RPBE//rev-vdW-DF2 run on MoF6* on Mo3Si(110) (Si-terminated) with 7.4 Cl per nm² pre-adsorbed, surface cell area 1.35 nm² (remark: the same calculation in rev-vdW-DF2 missed its lab check on clean surfaces; the layer rearranges into a higher form than its reference, and a lower one may exist) finished: Ead (negative = bound) = 0.45 eV, shift in adsorption energy vs. the clean surface (positive if weaker) = 1.71 eV
optB88-vdW//rev-vdW-DF2 run on SiCl4 adsorbed on Si-terminated tetragonal MoSi2(112) precovered with 5.6 I per nm², 1.24 nm² cell (remark: the same calculation in rev-vdW-DF2 missed its lab check on clean surfaces; the surface itself rearranges) finished: Ead (negative = bound) = -0.42 eV, shift in adsorption energy vs. the clean surface (positive if weaker) = 0.09 eV
ωB97M-V//r²SCAN+rVV10 run on Ti(NMe2)4 adsorbed on fluorinated bixbyite Y2O3(111), with 3.1 bridging F per nm², coverage 0.52 per nm², intact (remark: not checked against measurements) finished: energy of adsorption, negative when adsorption is favorable = -2.10 eV
RPBE-D3//r²SCAN+rVV10 run on MgCp2 adsorbed on hydroxylated bixbyite In2O3(111), with 3.4 bridging OH per nm², molecularly adsorbed at 0.56 per nm² (remark: not checked against measurements; partly dissociated, with a bond stretched by over 18%; a bond of the surface opens) finished: energy of adsorption, negative when adsorption is favorable = -1.14 eV
RPBE//rev-vdW-DF2 run on atomic fluorine adsorbed on rhodium (111) with fluorine preadsorbed at 11.9 atoms/nm², surface cell area 1.01 nm² (remark: the same calculation in rev-vdW-DF2 missed its lab check on clean surfaces) finished: Ead (negative = bound) = -1.48 eV, shift in adsorption energy vs. the clean surface (positive if weaker) = 1.75 eV
r²SCAN+rVV10 run on TaCl5 adsorbed on bare GaN(10-10), coverage 1.01 per nm², intact (remark: not checked against measurements; partly dissociated, with a bond stretched by over 18%) finished: energy of adsorption, negative when adsorption is favorable = -4.32 eV
RPBE//rev-vdW-DF2 run on Al(C2H5)3_ad on the NiAl(110) facet terminated by both Al and Ni and already bearing PF3 at a surface density of 2.1 nm⁻², surface cell area 0.94 nm² (remark: the same calculation in rev-vdW-DF2 missed its lab check on clean surfaces) finished: Ead (negative = bound) = 0.72 eV, shift in adsorption energy vs. the clean surface (positive if weaker) = 0.56 eV
rev-vdW-DF2 run on Si3H8 adsorbed on Si-terminated MnP-type RhSi(011) (axes b < a < c) precovered with 4.4 CH2CHCH2 per nm², surface cell area 1.58 nm² (remark: this method missed its lab check on clean surfaces) finished: Ead (negative = bound) = -0.44 eV
rev-vdW-DF2 run on BCl3 adsorbed at the bare WC(0001) surface terminated by W atoms, molecularly adsorbed at 1.14 per nm² (remark: the same calculation in r2SCAN+rVV10 missed its lab check; at best metastable, as a reacted form is lower in r2SCAN+rVV10) finished: energy of adsorption, negative when adsorption is favorable = -2.20 eV
r²SCAN+rVV10//rev-vdW-DF2 run on H2O adsorbed on Ru(10-15) precovered with 1.8 (Cp) per nm², 1.69 nm² cell (remark: the same calculation in rev-vdW-DF2 missed its lab check on clean surfaces) finished: Ead (negative = bound) = -0.80 eV
RPBE//rev-vdW-DF2 run on Si2H6 adsorbate on tetragonal WSi2(112) (Si termination) precovered with CH3 at 4.8 nm⁻², surface cell area 1.24 nm² (remark: the same calculation in rev-vdW-DF2 missed its lab check on clean surfaces) finished: Ead (negative = bound) = 0.18 eV, shift in adsorption energy vs. the clean surface (positive if weaker) = -0.03 eV
RPBE//rev-vdW-DF2 run on CH3CHCH2 on η2-CuAl(001), Al/Cu termination, axes chosen so that b < c < a (remark: the same calculation in rev-vdW-DF2 missed its lab check) finished: Ead (negative = bound) = -0.57 eV, energy of formation from CH4(g) and H2(g) = 2.47 eV
HSE06-D3//r²SCAN+rVV10 run on WCl5 adsorbed on bare α-quartz SiO2(0001), closed by siloxane bridges, coverage 0.70 per nm², intact (remark: not checked against measurements) finished: energy of adsorption, negative when adsorption is favorable = -0.63 eV
rev-vdW-DF2//r²SCAN+rVV10 run on Ti(NMe2)4 adsorbed on bare rutile TiO2(110), coverage 0.87 per nm², intact (remark: not checked against measurements; partly dissociated, with a bond stretched by over 18%; depends on the slab's thickness; at best metastable, as a reacted form is lower in r2SCAN+rVV10) finished: energy of adsorption, negative when adsorption is favorable = -1.09 eV
rev-vdW-DF2 run on Mo((CH3)3CN)2(N(CH3)2)2 adsorbed on Mo(321) precovered with 5.4 CH3 per nm², surface cell area 1.67 nm² (remark: this method missed its lab check on clean surfaces; the layer rearranges into a higher form than its reference, and a lower one may exist; an adsorbed state may be short-lived; the search may have missed a lower arrangement of the layer) finished: Ead (negative = bound) = -1.71 eV, shift in adsorption energy vs. the clean surface (positive if weaker) = 2.90 eV
vdW-DF2 run on aniline adsorbed on bare Au(111), coverage 0.86 per nm², intact (remark: the same calculation in r2SCAN+rVV10 missed its lab check; the real surface's reconstruction is left out) finished: energy of adsorption, negative when adsorption is favorable = -0.76 eV